Relaxed structures from a DFT study of Mn substituting for Ni at the coincidence interface of NiAl(110) with Ta-terminated WC-type TaN(0001)

They can include metastable forms and reference structures, such as a clean host or a free molecule. Learned potentials proposed many of the starting structures, and made any amorphous part.

A periodic cell (Al78MnN60Ni77Ta80, net moment 3.3 μB), relaxed in r2SCAN with the first 66 atoms held:
296
Lattice="-8.5906 8.0993 0 -5.7271 -12.149 0 -0.0582 0.4346 23.472" pbc="T T T"
Ni -6.718 -8.091 0.208
Ni -8.602 -3.862 0.227
Ni -9.191 -7.837 0.317
Ni -6.102 -4.305 0.259
Ni -3.56 -4.176 0.258
Ni -12.082 -3.805 0.308
Ni -11.728 -0.152 0.332
Ni -0.564 -0.095 0.284
Ni -8.913 0.208 0.302
Ni -9.167 4.173 0.252
Ni -5.968 4.305 0.345
Al -4.942 -9.923 0.364
Al -4.818 -6.424 0.356
Al -10.448 -5.653 0.384
Al -2.179 -2.166 0.442
Al -10.343 -2.115 0.378
Al -7.555 -1.764 0.414
Al -1.997 1.885 0.4
Al -10.459 2.085 0.374
Al -7.443 2.376 0.408
Al -7.668 6.096 0.378
Al -4.993 -2.033 0.492
Ni -3.462 -0.178 0.512
Ni -6.156 0.343 0.475
Al -4.598 2.141 0.517
Al -7.687 -6.005 0.758
N -4.347 -6.405 20.047
N -5.057 -9.253 20.054
N -7.192 -7.238 20.104
N -9.377 -5.212 20.108
N -6.496 -4.389 20.088
N -3.619 -3.574 20.053
N -11.529 -3.186 20.069
N -8.662 -2.391 20.101
N -5.774 -1.571 20.094
N -2.891 -0.736 20.09
N -10.801 -0.348 20.075
N -7.946 0.446 20.101
N -5.075 1.257 20.11
N -2.199 2.089 20.079
N -10.095 2.502 20.054
N -7.24 3.281 20.074
N -4.354 4.089 20.077
N -9.35 5.323 20.077
N -6.504 6.116 20.08
N -8.64 8.171 20.066
Ta -6.258 -10.439 21.516
Ta -8.389 -8.433 21.543
Ta -5.473 -7.631 21.539
Ta -10.57 -6.49 21.504
Ta -4.807 -4.744 21.475
Ta -12.706 -4.4 21.525
Ta -6.971 -2.798 21.55
Ta -4.045 -1.955 21.532
Ta -12.017 -1.556 21.528
Ta -1.183 -1.141 21.531
Ta -9.159 -0.771 21.541
Ta -11.3 1.288 21.519
Ta -8.502 2.066 21.524
Ta -5.632 2.887 21.543
Ta -10.563 4.123 21.522
Ta -7.689 4.861 21.549
Ta -7.681 -5.612 21.599
Ta -9.924 -3.611 21.555
Ta -6.274 0.002 21.598
Ta -3.388 0.92 21.597
Ni -3.379 -6.105 2.348
Ni -11.929 -1.972 2.334
Ni -6.31 -10.111 2.406
Al -4.82 -8.119 2.392
Ni -11.888 -5.937 2.378
Al -4.811 -4.056 2.411
Al -13.414 -3.99 2.351
Al -1.969 -4.042 2.376
Al -10.443 -3.923 2.391
Ni -8.962 -1.929 2.425
Al -1.964 -0.014 2.426
Al -10.435 0.053 2.371
Ni -9.018 2.121 2.378
Al -7.607 4.18 2.381
Ni -9.126 6.112 2.381
Al -7.708 -8.073 2.471
Ni -6.168 -6.075 2.534
Al -7.585 -3.97 2.462
Ni -3.465 -2.013 2.509
Ni -6.227 -1.933 2.537
Al -7.606 0.132 2.451
Al -4.81 0.068 2.519
Ni -3.347 2.048 2.527
Ni -6.156 2.145 2.499
Al -4.763 4.15 2.459
Ni -9.138 -5.994 2.578
Ni -11.937 -3.957 4.353
Ni -3.374 -3.975 4.426
Al -13.379 -1.967 4.381
Al -10.483 -1.961 4.401
Al -1.928 -1.981 4.449
Ni -11.91 0.033 4.384
Ni -0.506 0.039 4.403
Al -10.502 2.086 4.396
Ni -9.069 4.121 4.38
Al -7.636 6.139 4.407
Al -7.657 -10.073 4.484
Ni -9.108 -8.029 4.524
Ni -6.23 -8.041 4.452
Al -10.546 -6.003 4.52
Al -7.656 -6.025 4.52
Al -4.754 -6.038 4.46
Ni -9.056 -3.997 4.46
Ni -6.223 -4.027 4.485
Al -7.644 -1.967 4.516
Al -4.822 -1.968 4.536
Ni -3.375 0.038 4.513
Ni -9.053 0.071 4.457
Ni -6.231 0.077 4.541
Al -7.645 2.104 4.477
Al -4.787 2.085 4.537
Ni -6.205 4.111 4.472
Ni -6.199 -10.036 6.429
Al -4.747 -8.036 6.412
Ni -3.345 -5.98 6.438
Al -13.397 -3.978 6.357
Al -10.488 -3.998 6.426
Ni -11.926 -1.992 6.416
Al -10.511 0.058 6.431
Al -10.502 4.116 6.423
Al -7.646 -8.033 6.506
Ni -11.968 -5.994 6.548
Ni -6.205 -6.033 6.513
Al -7.663 -4.001 6.54
Al -4.825 -3.976 6.462
Ni -9.091 -1.97 6.489
Ni -3.345 -1.966 6.499
Al -7.675 0.054 6.545
Al -1.914 0.064 6.457
Ni -9.1 2.087 6.472
Ni -3.346 2.092 6.525
Al -7.632 4.088 6.462
Ni -9.049 6.128 6.455
Ni -9.104 -6.039 6.572
Ni -6.256 -1.953 6.574
Al -4.788 0.056 6.563
Ni -6.226 2.05 6.565
Al -4.808 4.089 6.56
Ni -6.116 -8.01 8.446
Ni -3.419 -3.953 8.374
Al -13.344 -1.943 8.436
Ni -11.919 0.057 8.417
Ni -0.459 0.091 8.401
Ni -9.064 4.037 8.411
Al -7.598 -10.021 8.506
Al -4.765 -5.975 8.504
Mn -12.016 -4.104 8.453
Al -10.533 -2.022 8.503
Al -1.867 -1.946 8.488
Ni -9.187 0.008 8.538
Ni -3.245 0.075 8.524
Al -10.572 2.054 8.476
Ni -9.032 -8.052 8.579
Al -10.534 -6.154 8.604
Al -7.614 -5.989 8.57
Ni -9.171 -4.049 8.566
Ni -6.204 -3.941 8.563
Al -7.711 -1.983 8.589
Al -4.757 -1.903 8.56
Ni -6.253 0.05 8.617
Al -7.716 1.998 8.552
Al -4.729 2.05 8.59
Ni -6.269 3.972 8.617
Al -7.721 6 8.564
Al -10.596 4.084 10.2
Ni -6.097 -9.875 10.434
Al -4.601 -8.027 10.453
Al -7.399 -7.881 10.529
Al -13.644 -4.109 10.491
Ni -11.968 -2.352 10.486
Al -1.877 0.233 10.537
Ni -6.053 -5.86 10.597
Al -10.704 -4.374 10.583
Al -7.682 -4.017 10.573
Al -4.779 -3.641 10.564
Ni -6.39 -1.769 10.646
Al -10.619 -0.169 10.557
Al -4.653 -0.086 10.577
Al -7.84 0.204 10.593
Ni -6.033 1.885 10.625
Al -7.732 3.687 10.605
Al -4.746 4.113 10.592
Ni -8.971 -6.071 10.694
Ni -3.539 -5.82 10.657
Ni -9.185 -2.134 10.674
Ni -2.943 -1.871 10.695
Ni -3.2 2.223 10.656
Ni -9.052 5.785 10.712
Ni -6.521 5.926 10.694
Ni -9.638 2.007 10.765
Ta -6.283 -10.523 12.821
Ta -11.989 -1.502 12.837
Ta -10.544 4.105 12.831
Ta -8.503 -8.45 12.905
Ta -5.613 -7.639 12.89
Ta -10.548 -6.404 12.894
Ta -7.673 -5.66 12.893
Ta -4.84 -4.87 12.928
Ta -12.623 -4.384 12.896
Ta -9.774 -3.547 12.911
Ta -6.977 -2.777 12.907
Ta -4.188 -1.993 12.868
Ta -1.235 -1.184 12.876
Ta -9.116 -0.719 12.911
Ta -6.278 0.062 12.901
Ta -3.427 0.854 12.893
Ta -11.247 1.279 12.883
Ta -8.33 2.084 12.892
Ta -5.569 2.908 12.912
Ta -7.663 4.97 12.947
N -5.077 -9.27 14.322
N -3.646 -3.592 14.321
N -11.48 -3.159 14.339
N -2.932 -0.77 14.328
N -10.786 -0.341 14.349
N -2.222 2.07 14.332
N -10.052 2.48 14.324
N -9.354 5.329 14.337
N -8.634 8.151 14.327
N -7.235 -7.246 14.363
N -4.35 -6.44 14.355
N -9.343 -5.201 14.353
N -6.501 -4.409 14.358
N -8.634 -2.355 14.369
N -5.795 -1.566 14.361
N -7.913 0.465 14.375
N -5.068 1.273 14.357
N -7.206 3.313 14.382
N -4.363 4.123 14.373
N -6.475 6.146 14.366
Ta -6.26 -10.476 15.747
Ta -10.553 4.108 15.743
Ta -8.411 -8.452 15.778
Ta -5.547 -7.647 15.764
Ta -10.551 -6.414 15.784
Ta -7.692 -5.613 15.783
Ta -4.827 -4.806 15.771
Ta -12.697 -4.386 15.765
Ta -9.833 -3.58 15.779
Ta -6.973 -2.779 15.785
Ta -4.112 -1.97 15.763
Ta -11.986 -1.559 15.753
Ta -1.25 -1.156 15.758
Ta -9.119 -0.746 15.783
Ta -6.257 0.058 15.786
Ta -3.397 0.862 15.773
Ta -11.268 1.274 15.762
Ta -8.404 2.089 15.778
Ta -5.543 2.895 15.788
Ta -7.689 4.924 15.787
N -5.067 -9.26 17.198
N -7.216 -7.233 17.221
N -4.351 -6.426 17.203
N -9.357 -5.207 17.226
N -6.503 -4.401 17.222
N -3.629 -3.583 17.2
N -11.507 -3.179 17.21
N -8.644 -2.372 17.227
N -5.78 -1.563 17.224
N -2.917 -0.751 17.212
N -10.793 -0.348 17.209
N -7.927 0.46 17.227
N -5.064 1.267 17.229
N -2.202 2.078 17.211
N -10.078 2.492 17.201
N -7.213 3.294 17.225
N -4.351 4.101 17.224
N -9.364 5.325 17.205
N -6.496 6.136 17.218
N -8.644 8.16 17.2
Ta -6.259 -10.467 18.642
Ta -5.544 -7.631 18.648
Ta -4.828 -4.796 18.638
Ta -12.703 -4.398 18.648
Ta -11.988 -1.56 18.645
Ta -11.273 1.277 18.642
Ta -10.553 4.116 18.637
Ta -8.407 -8.448 18.663
Ta -10.556 -6.427 18.66
Ta -7.692 -5.614 18.683
Ta -9.842 -3.591 18.667
Ta -6.979 -2.778 18.671
Ta -4.108 -1.958 18.656
Ta -1.245 -1.15 18.651
Ta -9.126 -0.758 18.666
Ta -6.259 0.052 18.68
Ta -3.395 0.868 18.673
Ta -8.412 2.077 18.657
Ta -5.546 2.881 18.67
Ta -7.694 4.916 18.659

A periodic cell (Al78MnN60Ni77Ta80, net moment 2.8 μB), relaxed in r2SCAN with the first 66 atoms held:
296
Lattice="-8.5906 8.0993 0 -5.7271 -12.149 0 -0.0582 0.4346 23.472" pbc="T T T"
Ni -6.718 -8.091 0.208
Ni -8.602 -3.862 0.227
Ni -9.191 -7.837 0.317
Ni -6.102 -4.305 0.259
Ni -3.56 -4.176 0.258
Ni -12.082 -3.805 0.308
Ni -11.728 -0.152 0.332
Ni -0.564 -0.095 0.284
Ni -8.913 0.208 0.302
Ni -9.167 4.173 0.252
Ni -5.968 4.305 0.345
Al -4.942 -9.923 0.364
Al -4.818 -6.424 0.356
Al -10.448 -5.653 0.384
Al -2.179 -2.166 0.442
Al -10.343 -2.115 0.378
Al -7.555 -1.764 0.414
Al -1.997 1.885 0.4
Al -10.459 2.085 0.374
Al -7.443 2.376 0.408
Al -7.668 6.096 0.378
Al -4.993 -2.033 0.492
Ni -3.462 -0.178 0.512
Ni -6.156 0.343 0.475
Al -4.598 2.141 0.517
Al -7.687 -6.005 0.758
N -4.347 -6.405 20.047
N -5.057 -9.253 20.054
N -7.192 -7.238 20.104
N -9.377 -5.212 20.108
N -6.496 -4.389 20.088
N -3.619 -3.574 20.053
N -11.529 -3.186 20.069
N -8.662 -2.391 20.101
N -5.774 -1.571 20.094
N -2.891 -0.736 20.09
N -10.801 -0.348 20.075
N -7.946 0.446 20.101
N -5.075 1.257 20.11
N -2.199 2.089 20.079
N -10.095 2.502 20.054
N -7.24 3.281 20.074
N -4.354 4.089 20.077
N -9.35 5.323 20.077
N -6.504 6.116 20.08
N -8.64 8.171 20.066
Ta -6.258 -10.439 21.516
Ta -8.389 -8.433 21.543
Ta -5.473 -7.631 21.539
Ta -10.57 -6.49 21.504
Ta -4.807 -4.744 21.475
Ta -12.706 -4.4 21.525
Ta -6.971 -2.798 21.55
Ta -4.045 -1.955 21.532
Ta -12.017 -1.556 21.528
Ta -1.183 -1.141 21.531
Ta -9.159 -0.771 21.541
Ta -11.3 1.288 21.519
Ta -8.502 2.066 21.524
Ta -5.632 2.887 21.543
Ta -10.563 4.123 21.522
Ta -7.689 4.861 21.549
Ta -7.681 -5.612 21.599
Ta -9.924 -3.611 21.555
Ta -6.274 0.002 21.598
Ta -3.388 0.92 21.597
Ni -3.379 -6.095 2.347
Ni -11.927 -1.966 2.34
Ni -6.305 -10.103 2.407
Al -4.816 -8.111 2.393
Ni -11.887 -5.932 2.375
Al -13.41 -3.982 2.355
Al -4.808 -4.044 2.411
Al -1.968 -4.034 2.375
Al -10.445 -3.916 2.4
Ni -8.963 -1.921 2.428
Al -1.959 -0.003 2.426
Al -10.434 0.061 2.373
Ni -9.019 2.13 2.379
Al -7.605 4.186 2.379
Ni -9.125 6.12 2.377
Al -7.7 -8.062 2.473
Ni -6.164 -6.064 2.537
Al -7.584 -3.959 2.466
Ni -3.461 -2.002 2.509
Ni -6.224 -1.922 2.538
Al -7.605 0.141 2.452
Al -4.806 0.08 2.517
Ni -3.34 2.063 2.524
Ni -6.152 2.151 2.495
Al -4.758 4.161 2.455
Ni -9.132 -5.981 2.577
Al -4.787 -10.047 4.388
Ni -3.368 -3.954 4.423
Ni -11.94 -3.938 4.375
Al -1.926 -1.96 4.443
Al -10.483 -1.944 4.41
Ni -11.909 0.06 4.385
Ni -0.499 0.06 4.41
Al -10.497 2.105 4.398
Ni -9.068 4.14 4.379
Al -7.634 6.159 4.397
Al -7.652 -10.051 4.48
Ni -9.101 -8.007 4.518
Ni -6.222 -8.021 4.454
Al -10.536 -5.976 4.513
Al -7.648 -6 4.519
Al -4.748 -6.015 4.465
Ni -9.058 -3.976 4.473
Ni -6.21 -4.004 4.486
Al -7.637 -1.945 4.518
Al -4.815 -1.945 4.535
Ni -9.051 0.086 4.458
Ni -6.223 0.103 4.539
Ni -3.369 0.06 4.508
Al -7.639 2.125 4.475
Al -4.778 2.109 4.533
Ni -6.196 4.125 4.456
Ni -6.207 -10.005 6.428
Al -4.751 -8.001 6.426
Ni -3.333 -5.953 6.444
Al -13.384 -3.953 6.394
Ni -11.935 -1.95 6.412
Al -10.504 0.088 6.435
Al -10.491 4.145 6.428
Al -7.614 4.126 6.45
Ni -9.051 6.156 6.43
Al -7.638 -7.991 6.506
Ni -11.962 -5.964 6.489
Ni -6.197 -5.992 6.517
Al -10.516 -3.971 6.465
Al -7.643 -3.96 6.531
Al -4.807 -3.944 6.469
Ni -9.087 -1.95 6.494
Ni -3.338 -1.935 6.498
Al -7.662 0.086 6.541
Al -1.913 0.097 6.455
Ni -9.087 2.121 6.475
Ni -3.335 2.133 6.522
Ni -9.088 -5.988 6.565
Ni -6.233 -1.917 6.575
Al -4.775 0.094 6.561
Ni -6.21 2.096 6.565
Al -4.798 4.138 6.556
Ni -12.042 -3.986 8.424
Ni -3.392 -3.909 8.389
Al -13.386 -1.905 8.418
Ni -11.914 0.063 8.428
Ni -0.489 0.135 8.402
Ni -9.012 4.112 8.402
Al -7.59 -9.958 8.523
Ni -6.139 -7.929 8.476
Al -4.742 -5.929 8.5
Ni -9.105 -3.967 8.533
Al -10.529 -1.988 8.48
Al -1.854 -1.895 8.479
Ni -9.163 0.056 8.528
Ni -3.242 0.133 8.537
Al -7.691 2.048 8.547
Al -10.55 2.102 8.479
Al -7.682 6.136 8.484
Ni -9.023 -7.977 8.562
Al -10.554 -6.022 8.552
Al -7.619 -5.918 8.578
Ni -6.175 -3.892 8.578
Al -7.687 -1.932 8.585
Al -4.737 -1.862 8.561
Ni -6.23 0.09 8.613
Al -4.717 2.103 8.584
Ni -6.25 4.058 8.64
Al -10.52 4.176 10.197
Al -10.729 -4.068 10.443
Al -13.568 -3.936 10.442
Ni -12.021 -2.099 10.387
Ni -6.115 -9.728 10.502
Al -4.585 -7.907 10.459
Al -10.585 -0.093 10.544
Al -1.825 0.271 10.544
Al -7.464 -7.715 10.558
Ni -5.972 -5.796 10.601
Ni -3.459 -5.737 10.62
Al -7.685 -4.009 10.575
Al -4.733 -3.598 10.571
Al -4.647 -0.058 10.578
Al -7.826 0.239 10.59
Ni -6.022 1.909 10.615
Al -7.737 3.706 10.615
Al -4.667 4.1 10.583
Ni -9.231 -5.903 10.699
Ni -9.155 -2.077 10.655
Ni -6.383 -1.751 10.654
Ni -2.918 -1.813 10.709
Ni -3.163 2.244 10.664
Ni -8.979 5.935 10.662
Mn -6.425 5.975 10.733
Ni -9.606 2.069 10.757
Ta -6.287 -10.529 12.837
Ta -11.987 -1.517 12.816
Ta -10.557 4.102 12.828
Ta -8.484 -8.467 12.919
Ta -5.635 -7.649 12.889
Ta -10.546 -6.42 12.914
Ta -7.682 -5.669 12.883
Ta -4.848 -4.87 12.919
Ta -12.636 -4.397 12.886
Ta -9.776 -3.582 12.891
Ta -6.977 -2.779 12.905
Ta -4.192 -1.99 12.872
Ta -1.249 -1.19 12.882
Ta -9.115 -0.726 12.905
Ta -6.278 0.068 12.901
Ta -3.427 0.851 12.892
Ta -11.256 1.28 12.876
Ta -8.338 2.082 12.896
Ta -5.571 2.921 12.903
Ta -7.679 4.964 12.962
N -5.076 -9.275 14.318
N -4.356 -6.442 14.348
N -3.653 -3.594 14.32
N -11.481 -3.171 14.334
N -2.935 -0.771 14.331
N -10.792 -0.346 14.338
N -2.219 2.063 14.341
N -10.058 2.477 14.321
N -9.366 5.327 14.347
N -8.643 8.144 14.334
N -7.236 -7.25 14.365
N -9.341 -5.209 14.357
N -6.504 -4.415 14.353
N -8.639 -2.363 14.356
N -5.8 -1.568 14.359
N -7.917 0.461 14.373
N -5.07 1.273 14.355
N -7.207 3.308 14.387
N -4.361 4.113 14.383
N -6.483 6.14 14.375
Ta -11.987 -1.565 15.745
Ta -10.558 4.105 15.743
Ta -6.26 -10.48 15.752
Ta -8.412 -8.456 15.783
Ta -5.547 -7.65 15.762
Ta -10.553 -6.418 15.79
Ta -7.694 -5.616 15.781
Ta -4.831 -4.809 15.767
Ta -12.7 -4.391 15.766
Ta -9.836 -3.583 15.773
Ta -6.977 -2.782 15.782
Ta -4.116 -1.973 15.764
Ta -1.255 -1.159 15.763
Ta -9.123 -0.751 15.778
Ta -6.261 0.055 15.785
Ta -3.4 0.86 15.775
Ta -11.272 1.269 15.757
Ta -8.408 2.085 15.778
Ta -5.545 2.891 15.789
Ta -7.694 4.92 15.792
N -5.066 -9.262 17.198
N -7.216 -7.235 17.222
N -4.352 -6.429 17.2
N -9.357 -5.208 17.227
N -6.505 -4.403 17.221
N -3.632 -3.586 17.2
N -11.508 -3.181 17.207
N -8.647 -2.375 17.224
N -5.783 -1.566 17.223
N -2.92 -0.752 17.214
N -10.795 -0.351 17.205
N -7.93 0.457 17.225
N -5.066 1.265 17.23
N -2.204 2.075 17.215
N -10.081 2.488 17.2
N -7.215 3.291 17.227
N -4.352 4.098 17.228
N -9.368 5.322 17.208
N -6.498 6.133 17.221
N -8.646 8.157 17.203
Ta -6.259 -10.468 18.643
Ta -5.544 -7.632 18.648
Ta -4.83 -4.797 18.637
Ta -12.704 -4.399 18.649
Ta -11.988 -1.561 18.643
Ta -11.274 1.275 18.64
Ta -10.555 4.114 18.637
Ta -8.407 -8.449 18.665
Ta -10.556 -6.428 18.661
Ta -7.693 -5.615 18.683
Ta -9.842 -3.592 18.665
Ta -6.981 -2.779 18.669
Ta -4.11 -1.959 18.656
Ta -1.247 -1.151 18.653
Ta -9.127 -0.759 18.663
Ta -6.261 0.05 18.68
Ta -3.396 0.867 18.674
Ta -8.414 2.075 18.657
Ta -5.548 2.879 18.671
Ta -7.695 4.915 18.66

A slab (Al78MnN60Ni77Ta80, net moment 4.3 μB), relaxed in r2SCAN with the first 66 atoms held:
296
Lattice="-8.5906 8.0993 0 -5.7271 -12.149 0 0 0 34.22" pbc="T T F"
N -5.776 -12.077 13.678
N -7.926 -10.06 13.691
N -5.057 -9.253 13.666
N -7.192 -7.238 13.715
N -4.347 -6.405 13.658
N -9.377 -5.212 13.719
N -6.496 -4.389 13.7
N -3.619 -3.574 13.664
N -11.529 -3.186 13.681
N -8.662 -2.391 13.712
N -5.774 -1.571 13.706
N -2.891 -0.736 13.701
N -10.801 -0.348 13.687
N -7.946 0.446 13.712
N -5.075 1.257 13.721
N -10.095 2.502 13.665
N -7.24 3.281 13.685
N -4.354 4.089 13.689
N -9.35 5.323 13.689
N -6.504 6.116 13.692
Ta -6.258 -10.439 15.127
Ta -10.57 -6.49 15.116
Ta -4.807 -4.744 15.087
Ta -12.706 -4.4 15.136
Ta -1.972 -3.976 15.134
Ta -4.045 -1.955 15.143
Ta -12.017 -1.556 15.139
Ta -1.183 -1.141 15.142
Ta -11.3 1.288 15.13
Ta -8.502 2.066 15.136
Ta -8.389 -8.433 15.154
Ta -5.473 -7.631 15.151
Ta -7.681 -5.612 15.211
Ta -9.924 -3.611 15.167
Ta -6.971 -2.798 15.161
Ta -9.159 -0.771 15.153
Ta -6.274 0.002 15.209
Ta -3.388 0.92 15.209
Ta -5.632 2.887 15.154
Ta -7.689 4.861 15.161
Ni -6.776 -7.657 17.292
Ni -6.16 -3.87 17.343
Ni -3.618 -3.742 17.341
Ni -8.66 -3.427 17.311
Ni -9.226 4.608 17.335
Al -5 -9.488 17.447
Ni -9.249 -7.402 17.401
Al -4.876 -5.99 17.439
Ni -12.14 -3.371 17.392
Ni -11.786 0.283 17.415
Ni -0.622 0.339 17.368
Ni -8.971 0.642 17.386
Ni -6.026 4.74 17.429
Al -7.783 -9.829 17.483
Al -10.506 -5.218 17.467
Al -10.401 -1.681 17.462
Al -2.237 -1.731 17.526
Al -7.613 -1.33 17.498
Al -10.517 2.52 17.458
Al -7.501 2.811 17.491
Al -7.726 6.531 17.461
Al -5.051 -1.598 17.575
Ni -3.52 0.257 17.595
Ni -6.215 0.777 17.558
Al -4.656 2.576 17.6
Al -7.745 -5.571 17.841
Ta -6.258 -10.475 6.503
Ta -8.406 -8.45 6.508
Ta -5.543 -7.64 6.502
Ta -10.552 -6.427 6.508
Ta -7.691 -5.615 6.509
Ta -4.827 -4.804 6.502
Ta -12.7 -4.401 6.503
Ta -1.962 -3.995 6.5
Ta -9.836 -3.592 6.508
Ta -6.974 -2.78 6.509
Ta -4.111 -1.969 6.506
Ta -11.984 -1.566 6.502
Ta -1.247 -1.16 6.503
Ta -9.12 -0.757 6.507
Ta -6.257 0.053 6.511
Ta -3.395 0.864 6.509
Ta -11.268 1.269 6.5
Ta -8.404 2.077 6.505
Ta -5.541 2.887 6.509
Ta -7.688 4.913 6.504
N -5.781 -12.094 7.971
N -7.931 -10.069 7.976
N -5.066 -9.259 7.97
N -7.215 -7.234 7.976
N -4.35 -6.424 7.968
N -12.223 -6.021 7.973
N -9.361 -5.211 7.978
N -6.5 -4.399 7.976
N -3.634 -3.587 7.97
N -11.507 -3.186 7.973
N -8.645 -2.376 7.978
N -5.783 -1.565 7.979
N -2.918 -0.753 7.975
N -10.791 -0.351 7.971
N -7.928 0.458 7.977
N -5.066 1.268 7.98
N -10.076 2.485 7.969
N -7.212 3.293 7.975
N -4.35 4.103 7.978
N -9.36 5.32 7.97
Ta -6.262 -10.47 9.376
Ta -8.41 -8.447 9.384
Ta -5.546 -7.635 9.376
Ta -10.557 -6.424 9.383
Ta -7.695 -5.612 9.387
Ta -4.831 -4.8 9.374
Ta -12.704 -4.398 9.377
Ta -1.966 -3.99 9.373
Ta -9.841 -3.589 9.384
Ta -6.978 -2.778 9.386
Ta -4.114 -1.965 9.381
Ta -11.988 -1.563 9.376
Ta -1.25 -1.156 9.378
Ta -9.125 -0.754 9.383
Ta -6.262 0.056 9.39
Ta -3.398 0.868 9.387
Ta -11.272 1.273 9.372
Ta -8.409 2.08 9.379
Ta -5.546 2.889 9.386
Ta -7.693 4.916 9.378
N -5.781 -12.09 10.821
N -7.933 -10.067 10.83
N -5.067 -9.255 10.82
N -7.217 -7.228 10.834
N -4.351 -6.42 10.815
N -9.36 -5.211 10.836
N -6.505 -4.399 10.831
N -3.634 -3.581 10.819
N -11.509 -3.185 10.825
N -8.648 -2.376 10.834
N -5.784 -1.563 10.836
N -2.918 -0.748 10.831
N -10.793 -0.349 10.823
N -7.93 0.457 10.834
N -5.067 1.267 10.839
N -10.078 2.487 10.818
N -7.216 3.291 10.829
N -4.353 4.099 10.832
N -9.36 5.325 10.822
N -6.499 6.127 10.825
Ta -4.83 -4.795 12.249
Ta -6.259 -10.466 12.259
Ta -8.408 -8.447 12.274
Ta -5.544 -7.629 12.261
Ta -10.557 -6.429 12.268
Ta -7.694 -5.613 12.292
Ta -12.704 -4.401 12.261
Ta -1.963 -3.984 12.253
Ta -9.843 -3.593 12.277
Ta -6.981 -2.778 12.279
Ta -4.11 -1.957 12.27
Ta -11.988 -1.561 12.26
Ta -1.246 -1.15 12.267
Ta -9.127 -0.759 12.274
Ta -6.261 0.051 12.289
Ta -3.397 0.869 12.286
Ta -11.273 1.277 12.254
Ta -8.413 2.075 12.266
Ta -5.548 2.88 12.277
Ta -7.694 4.914 12.266
Ni -3.434 -5.671 19.425
Al -13.467 -3.559 19.449
Ni -11.992 -1.538 19.425
Ni -6.35 -9.676 19.493
Al -4.867 -7.683 19.482
Al -10.543 -7.568 19.538
Ni -11.953 -5.514 19.453
Al -4.858 -3.611 19.499
Al -2.028 -3.605 19.459
Al -10.518 -3.491 19.49
Ni -9.03 -1.501 19.511
Al -2.007 0.428 19.517
Al -10.499 0.481 19.459
Al -7.671 0.562 19.532
Ni -9.089 2.553 19.453
Al -7.678 4.612 19.462
Ni -9.186 6.548 19.461
Al -7.746 -7.635 19.556
Ni -6.204 -5.63 19.608
Al -7.644 -3.534 19.555
Ni -3.51 -1.569 19.59
Ni -6.284 -1.499 19.621
Al -4.86 0.507 19.601
Ni -3.383 2.488 19.606
Ni -6.216 2.58 19.572
Ni -9.199 -5.556 19.65
Al -4.834 -9.634 21.502
Ni -6.255 -7.596 21.538
Ni -12.013 -3.54 21.479
Ni -3.414 -3.527 21.518
Al -10.557 -1.539 21.511
Al -1.977 -1.535 21.54
Ni -11.968 0.471 21.479
Ni -9.135 0.496 21.537
Ni -0.542 0.486 21.522
Al -10.566 2.521 21.485
Al -7.721 2.535 21.539
Ni -9.146 4.549 21.467
Ni -6.281 4.528 21.526
Al -7.708 6.572 21.496
Al -7.684 -9.631 21.577
Ni -9.141 -7.586 21.586
Al -10.611 -5.57 21.581
Al -7.691 -5.583 21.577
Al -4.791 -5.593 21.553
Ni -9.134 -3.575 21.552
Ni -6.251 -3.574 21.574
Al -7.712 -1.532 21.594
Al -4.86 -1.522 21.61
Ni -6.292 0.519 21.605
Ni -3.404 0.487 21.595
Al -4.832 2.524 21.595
Al -4.807 -7.6 23.54
Al -13.418 -3.555 23.541
Al -1.97 -3.542 23.537
Al -7.727 4.544 23.538
Ni -6.231 -9.62 23.578
Al -7.677 -7.604 23.573
Ni -12.025 -5.597 23.574
Ni -9.141 -5.597 23.593
Ni -6.249 -5.57 23.578
Ni -3.377 -5.563 23.552
Al -10.579 -3.567 23.558
Al -7.713 -3.561 23.583
Al -4.823 -3.544 23.574
Ni -11.991 -1.534 23.563
Ni -9.16 -1.543 23.594
Ni -6.284 -1.534 23.617
Ni -3.395 -1.508 23.604
Al -10.569 0.493 23.551
Al -7.734 0.49 23.592
Al -4.845 0.502 23.6
Al -1.955 0.508 23.573
Ni -9.157 2.521 23.559
Ni -6.304 2.512 23.588
Ni -3.394 2.532 23.591
Al -4.859 4.538 23.576
Ni -9.128 6.584 23.558
Ni -6.25 -11.642 25.575
Al -7.683 -9.621 25.594
Al -4.809 -9.631 25.616
Ni -9.125 -7.602 25.564
Ni -6.227 -7.607 25.562
Al -10.583 -5.596 25.595
Al -7.686 -5.59 25.595
Al -4.816 -5.571 25.565
Ni -12.002 -3.559 25.569
Ni -9.147 -3.567 25.598
Ni -6.267 -3.549 25.573
Ni -3.401 -3.525 25.571
Al -10.566 -1.542 25.611
Al -7.728 -1.535 25.623
Al -4.854 -1.515 25.637
Al -1.962 -1.517 25.598
Ni -11.985 0.489 25.566
Ni -9.161 0.489 25.613
Ni -6.294 0.496 25.586
Ni -3.393 0.498 25.581
Al -10.576 2.534 25.588
Al -7.725 2.523 25.6
Al -4.836 2.52 25.589
Ni -9.149 4.548 25.556
Ni -6.297 4.533 25.565
Al -7.718 6.566 25.581
Ni -6.265 -9.634 27.513
Ni -12.056 -5.625 27.5
Ni -9.129 -5.609 27.5
Ni -6.204 -5.612 27.488
Ni -3.447 -5.533 27.5
Ni -3.387 -1.512 27.519
Ni -9.16 2.543 27.516
Ni -3.394 2.525 27.5
Ni -6.237 2.559 27.497
Ni -9.134 6.576 27.514
Ni -11.923 -1.539 27.554
Ni -6.356 -1.52 27.556
Al -7.682 -7.608 27.677
Al -4.823 -7.625 27.696
Al -10.635 -3.682 27.696
Al -7.636 -3.673 27.691
Al -13.428 -3.554 27.697
Al -4.843 -3.52 27.693
Al -1.98 -3.539 27.693
Al -4.835 0.502 27.689
Al -1.967 0.505 27.7
Al -10.643 0.608 27.704
Al -7.648 0.615 27.706
Al -7.727 4.532 27.689
Al -4.83 4.551 27.677
Mn -9.143 -1.534 27.936
